We ran PET-OMAD-S (machine-learned potential) on the (110) surface of Sc3Ru2Ir (space group P4/mmm) (6.7 Å film) and found that its surface energy per unit area is 2.10 J/m^2.
We ran DFT (r2SCAN) on the (11-20) surface of SrIrZn2 (space group R-3m) (8.6 Å film) and found that its surface energy per unit area is 1.08 J/m^2.
When a (11-20)-oriented trigonal Al2BPAs2 surface (space group P3m1, No. 156) (9.4 Å slab) is calculated with DFT (LDA) (remark: doubtful: it includes the strain energy of another functional's geometry), the surface energy per unit area is 0.52 J/m^2.
We ran PBEsol+D3(BJ) on a (001)-oriented monoclinic Au2Ga5 surface (space group C2/c, No. 15) (4.9 Å slab) (remark: doubtful: it includes the strain energy of another functional's geometry) and found that its surface energy per unit area is 1.18 J/m^2.
When a (10-11)-oriented rhombohedral Pt2CuIn4 surface (space group R-3m, No. 166) (7.4 Å slab) is calculated with DFT (r2SCAN), the surface energy per unit area is 0.81 J/m^2.
When a (010)-oriented monoclinic Sc2RhGeSi surface (space group C2/m, No. 12) (8.0 Å slab) is calculated with r2SCAN+SOC (remark: doubtful: it includes the strain energy of another functional's geometry), the surface energy per unit area is 2.01 J/m^2.
When a (001)-oriented orthorhombic Y2AgSe surface (space group Cmcm, No. 63) (8.3 Å slab) is calculated with DFT (PBEsol), the surface energy per unit area is 1.13 J/m^2.
We ran MACE-MPA-0 (machine-learned potential) on the (100) surface of ScCo4Sb2 (space group P42/mnm) (3.6 Å film) and found that its surface energy per unit area is 1.29 J/m^2.
We ran DFT (PBEsol) on the (110) surface of PdNiIn2 (space group Fm-3m) (9.0 Å film) and found that its surface energy per unit area is 0.97 J/m^2.
When a (11-20)-oriented rhombohedral CaZn surface (space group R-3m, No. 166) (8.7 Å slab) is calculated with hybrid DFT (HSE06) (remark: doubtful: it includes the strain energy of another functional's geometry), the surface energy per unit area is 0.73 J/m^2.
We ran DFT (r2SCAN) on a (11-20)-oriented trigonal RhCu3Al6 surface (space group P3m1, No. 156) (8.3 Å slab) and found that its surface energy per unit area is 1.42 J/m^2.
When a (10-11)-oriented rhombohedral IrPt3Ni3 surface (space group R-3, No. 148) (11.0 Å slab) is calculated with HISS (remark: doubtful: it includes the strain energy of another functional's geometry), the surface energy per unit area is 2.19 J/m^2.
When a (110)-oriented orthorhombic TaPt surface (space group Pmma, No. 51) (9.5 Å slab) is calculated with DFT (r2SCAN), the surface energy per unit area is 2.52 J/m^2.
We ran r2SCAN+SOC on a (001)-oriented monoclinic Ir2In5 surface (space group C2/c, No. 15) (7.6 Å slab) (remark: doubtful: it includes the strain energy of another functional's geometry) and found that its surface energy per unit area is 0.91 J/m^2.
We ran PET-MAD-S 1.6 (machine-learned potential) on the (101) surface of γ-ZrH (space group P42/mmc) (8.1 Å film) and found that its surface energy per unit area is 1.58 J/m^2.
We ran DFT (r2SCAN) on a (100)-oriented orthorhombic Nb3WMo2 surface (space group Cmmm, No. 65) (6.8 Å slab) (remark: doubtful: the cells may differ in a second way, such as a distortion that only some of them made, so their differences needn't come from the stated change) and found that its surface energy per unit area is 2.90 J/m^2.
We ran hybrid DFT (HSE06) on a (010)-oriented orthorhombic NaO3 surface (space group Imm2, No. 44) (13.5 Å slab) (remark: doubtful: it includes the strain energy of another functional's geometry) and found that its surface energy per unit area is 0.53 J/m^2.
We ran DFT (r2SCAN) on a (110)-oriented B19 WIr surface (10.5 Å slab) and found that its surface energy per unit area is 3.48 J/m^2.
When a (100)-oriented tetragonal UNi2P2 surface (space group I4/mmm, No. 139) (5.6 Å slab) is calculated with PBEsol+SOC (remark: doubtful), the surface energy per unit area is 2.08 J/m^2.
We ran PET-OMat-S (machine-learned potential) on a (100)-oriented orthorhombic AgAlS2 surface (space group Pna21, No. 33) (16.4 Å slab) and found that its surface energy per unit area is 0.41 J/m^2.
We ran DFT (r2SCAN) on a (11-20)-oriented rhombohedral BaSnO3 surface (space group R-3, No. 148) (8.5 Å slab) and found that its surface energy per unit area is 0.78 J/m^2.
We ran DFT (PBEsol) on a (100)-oriented tetragonal YCo2Ga2 surface (space group I4/mmm, No. 139) (4.0 Å slab) and found that its surface energy per unit area is 1.65 J/m^2.
We ran DFT (PBEsol) on a (11-20)-oriented rhombohedral In3Ga2P2Sb3 surface (space group R3m, No. 160) (8.6 Å slab) and found that its surface energy per unit area is 0.40 J/m^2.
We ran PET-MAD-S 1.6 (machine-learned potential) on a (100)-oriented orthorhombic MgCdZn3Te5 surface (space group Imm2, No. 44) (4.4 Å slab) and found that its surface energy per unit area is 0.29 J/m^2.
When a (110)-oriented tetragonal Ti2PdCu2 surface (space group P4/nmm, No. 129) (9.0 Å slab) is calculated with DFT (PBEsol), the surface energy per unit area is 1.88 J/m^2.
We ran r2SCAN+SOC on a (111)-oriented cubic SrTl3 surface (space group Pm-3m, No. 221) (16.9 Å slab) and found that its surface energy per unit area is 0.42 J/m^2.
When the (100) surface of EuAu2Ge2 (space group I4/mmm) (4.4 Å film) is calculated with LDA+U+SOC (remark: doubtful: it includes the strain energy of another functional's geometry), the surface energy per unit area is 0.99 J/m^2.
We ran r2SCAN+SOC on the (10-10) surface of Ti2InN (space group P63/mmc) (5.3 Å film) (remark: doubtful: it includes the strain energy of another functional's geometry) and found that its surface energy per unit area is 2.10 J/m^2.
We ran DFT (PBEsol) on the (010) surface of MgZnS2 (space group Pnma) (7.3 Å film) (remark: doubtful: the cells may differ in a second way, such as a distortion that only some of them made, so their differences needn't come from the stated change) and found that its surface energy per unit area is 0.48 J/m^2.
When the (110) surface of Fe3PtPd2 (space group Pmmm) (8.7 Å film) is calculated with hybrid DFT (HSE06) (remark: doubtful: it includes the strain energy of another functional's geometry), the surface energy per unit area is 1.61 J/m^2.
We ran r2SCAN+rVV10 on a (100)-oriented monoclinic BaNi3P2 surface (space group C2/m, No. 12) (13.2 Å slab) and found that its surface energy per unit area is 1.40 J/m^2.
We ran DFT (r2SCAN) on a (11-20)-oriented trigonal KLi2AcBi2 surface (space group P-3m1, No. 164) (4.9 Å slab) and found that its surface energy per unit area is 0.50 J/m^2.